First-principles data

## δ-phase ZnCl2(100), reaction Zn* + N2H4(g) → Zn(N2H4)* at a top Zn atom (originally bonded to 4 Cl), 1.82 nm² cell
RPBE//r2SCAN+rVV10 results
remark: not checked against measurements
reaction energy of the ligand uptake step: -0.28 eV

## (100) facet of HfF4, reaction Hf(OCH3)2* + F* + CH3OH(g) → Hf(OCH3)3* + HF(g) at a top Hf atom (originally bonded to 6 F), 1.52 nm² cell
r2SCAN+rVV10 results
remark: not checked against measurements; a state may be metastable
reaction energy of the ligand uptake step: 0.41 eV

## pristine bixbyite Sc2O3(111) surface, reaction Sc* + Hhfac(g) → Sc(hfac)* + H* (on O) at a top Sc atom (originally bonded to 5 O), 1.67 nm² cell
HSE06-D3(BJ)//r2SCAN+rVV10 results
remark: not checked against measurements; a state may be metastable
reaction energy of the ligand uptake step: -2.74 eV

## amorphous HfF4, reaction Hf(hfac)2* + F* + Hhfac(g) → Hf(hfac)3* + HF(g) at a top Hf atom (originally bonded to 6 F), 1.39 nm² cell
ωB97M-V//r2SCAN+rVV10 results
remark: not checked against measurements; a state may be metastable; crowded by its periodic images; includes a rearrangement of the surface; one site of one small amorphous model
reaction energy of the ligand uptake step: 0.75 eV

## β-Si3N4(0001) with 6.0 F and 6.0 NH per nm², reaction Si* + F* + HCl(g) → SiCl* + HF(g) at a top Si atom (originally bonded to 3 N and 1 F), 1.50 nm² cell
rev-vdW-DF2//r2SCAN+rVV10 results
remark: not checked against measurements
reaction energy of the ligand uptake step: 0.59 eV

## (111) facet of SrF2, reaction SrH* + F* + SiH4(g) → SrH2* + SiH3F(g) at a top Sr atom (originally bonded to 7 F), 1.29 nm² cell
RPBE//r2SCAN+rVV10 results
remark: not checked against measurements
reaction energy of the ligand uptake step: 1.34 eV

## bare wurtzite ZnO(10-10), reaction Zn(SCH3)* + CH3SH(g) → Zn(SCH3)2* + H* (on O) at a top Zn atom (originally bonded to 3 O), 1.34 nm² cell
RPBE//r2SCAN+rVV10 results
remark: not checked against measurements; a state may be metastable
reaction energy of the ligand uptake step: -1.22 eV

## fluorinated (0001)-oriented alpha-phase Al2O3, fluorine areal density 15.3×10¹⁴ cm⁻², reaction Al(C2H5)* + F* + Zn(C2H5)2(g) → Al(C2H5)2* + ZnF(C2H5)(g) at a top Al atom (originally bonded to 3 O and 3 F), 1.37 nm² cell
rev-vdW-DF2//r2SCAN+rVV10 results
remark: not checked against measurements
reaction energy of the ligand uptake step: 2.16 eV

## (10-14) facet of MgCl2, reaction Mg(NH2)* + Cl* + NH3(g) → Mg(NH2)2* + HCl(g) at a top Mg atom (originally bonded to 5 Cl), 1.56 nm² cell
HSE06-D3(BJ)//r2SCAN+rVV10 results
remark: not checked against measurements
reaction energy of the ligand uptake step: 1.10 eV

## α-AlF3(01-12), five-coordinated site, reaction Al* + F* + H2(g) → AlH* + HF(g) at a top Al atom (originally bonded to 5 F), 1.92 nm² cell
HSE06-D3(BJ)//r2SCAN+rVV10 results
remark: not checked against measurements; a state may be metastable
reaction energy of the ligand uptake step: 2.10 eV

## LaF3(0001), reaction La* + N2H4(g) → La(N2H4)* at a top La atom (originally bonded to 9 F), 1.33 nm² cell
r2SCAN+rVV10 results
remark: not checked against measurements
reaction energy of the ligand uptake step: -1.09 eV

## fluorine-terminated m-HfO2(-111) with a F surface density of 18.3 nm⁻², reaction Hf* + F* + HI(g) → HfI* + HF(g) at a top Hf atom (originally bonded to already come out onto the surface, 6.3 Å from its site, and has 6 F), in a rebuilt form of the surface, 1.31 nm² cell
HSE06-D3(BJ)//r2SCAN+rVV10 results
remark: not checked against measurements; the surface has many rebuilt forms, and lower ones may exist; the surface is metastable, as it has a lower form
reaction energy of the ligand uptake step: 0.24 eV

## GaN(0001), with three F for every four top Ga atoms, reaction Ga* + F* + SiCl4(g) → GaCl* + SiFCl3(g) at a top Ga atom (originally bonded to 3 N and 3 F), 1.40 nm² cell
rev-vdW-DF2//r2SCAN+rVV10 results
remark: not checked against measurements; the polar slab has an unscreened field
reaction energy of the ligand uptake step: -0.95 eV

## bare monoclinic HfO2(-111), reaction Hf(acac)3* + Hacac(g) → Hf(acac)4* + H* (on O) at a top Hf atom (originally bonded to 6 O), 1.31 nm² cell
HSE06-D3(BJ)//r2SCAN+rVV10 results
remark: not checked against measurements; a state may be metastable; crowded by its periodic images
reaction energy of the ligand uptake step: -0.64 eV

## NiCl2(10-14), reaction Ni(PMe3)* + PMe3(g) → Ni(PMe3)2* at a top Ni atom (originally bonded to 5 Cl), 1.44 nm² cell
HSE06-D3(BJ)//r2SCAN+rVV10 results
remark: not checked against measurements; another spin state is close in energy
reaction energy of the ligand uptake step: -0.09 eV

## fluorinated β-Ga2O3(010), θ(F) = 11.6 nm⁻², reaction Ga* + pyridine(g) → Ga(py)* (py = pyridine) at a top Ga atom (originally bonded to 3 F and 2 O), 1.37 nm² cell
RPBE//r2SCAN+rVV10 results
remark: not checked against measurements; the surface is metastable, as it has a lower form
reaction energy of the ligand uptake step: -1.05 eV

## CuCl2(001), reaction Cu* + Cl* + H2(g) → CuH* + HCl(g) at a top Cu atom (originally bonded to 4 Cl), 1.67 nm² cell
HSE06-D3(BJ)//r2SCAN+rVV10 results
remark: not checked against measurements; a lower magnetic state may exist; a state may be metastable
reaction energy of the ligand uptake step: 1.25 eV

## (111) crystal plane of beta-phase PbF2, as a surface, reaction Pb* + F* + Hacac(g) → Pb(acac)* + HF(g) at a top Pb atom (originally bonded to 7 F), 1.35 nm² cell
ωB97M-V//r2SCAN+rVV10 results
remark: not checked against measurements
reaction energy of the ligand uptake step: -0.18 eV

## pristine bixbyite In2O3(111) surface, reaction InCl3(NMe3)* + NMe3(g) → InCl3(NMe3)2* at a top In atom (originally bonded to 5 O), 1.78 nm² cell
RPBE//r2SCAN+rVV10 results
remark: not checked against measurements; a state may be metastable
reaction energy of the ligand uptake step: 1.29 eV

## fluorinated (110)-oriented rutile SnO2 with a surface fluorine concentration of 9.3 atoms nm⁻², reaction Sn(hfac)3* + F* + Hhfac(g) → Sn(hfac)4* + HF(g) at a top Sn atom (originally bonded to 5 O and 1 F), 1.29 nm² cell
HSE06-D3(BJ)//r2SCAN+rVV10 results
remark: not checked against measurements; a state may be metastable; crowded by its periodic images; sensitive to the slab's thickness; the last uptake includes an O atom's return to its site
reaction energy of the ligand uptake step: 1.88 eV

## (100) crystal plane of beta-phase ZrF4, as a surface, reaction Zr(OiPr)2* + F* + iPrOH(g) → Zr(OiPr)3* + HF(g) at a top Zr atom (originally bonded to 6 F), 1.54 nm² cell
r2SCAN+rVV10 results
remark: not checked against measurements; a state may be metastable
reaction energy of the ligand uptake step: 0.69 eV

## anatase TiO2(101) fluorinated to 10.3 F per nm², reaction Ti(hfac)3* + F* + Hhfac(g) → Ti(hfac)4* + HF(g) at a top Ti atom (originally bonded to 4 O and 2 F), 1.16 nm² cell
r2SCAN+rVV10 results
remark: not checked against measurements; a state may be metastable; crowded by its periodic images
reaction energy of the ligand uptake step: 0.48 eV

## (10-14) facet of CoCl2, reaction Co* + DME(g) → Co(DME)* (DME = 1,2-dimethoxyethane) at a top Co atom (originally bonded to 5 Cl), 1.49 nm² cell
rev-vdW-DF2//r2SCAN+rVV10 results
remark: not checked against measurements
reaction energy of the ligand uptake step: -0.83 eV

## amorphous AlOF, reaction Al(hfac)* + F* + Hhfac(g) → Al(hfac)2* + HF(g) at a top Al atom (originally bonded to 4 F and 2 O), in a rebuilt form of the surface, 1.39 nm² cell
ωB97M-V//r2SCAN+rVV10 results
remark: not checked against measurements; a state may be metastable; one site of one small amorphous model
reaction energy of the ligand uptake step: 0.50 eV